Simulation summary

a (112)-oriented DyAu2Al2 surface in P4/nmm was studied in r2SCAN (remark: on (112), N next to Al and Dy, H to Au and Dy), where its dissociation barrier of adsorbed NH3 (r2SCAN) equals 1.12 eV and its transition-state energy E_TS for dissociative adsorption of NH3 (r²SCAN) equals -0.09 eV.